HSE06 run on V6Mo in C2/m, (100) surface, 8.9 Å film finished: calculated electronic band gap = 0.0 eV
PBEsol run on Au3Ag2 in P4/m, tetragonal, (110) slab, 9.0 Å thin film (remark: doubtful) finished: DOS within ~0.2 eV of E_F = 0.330 states/eV per atom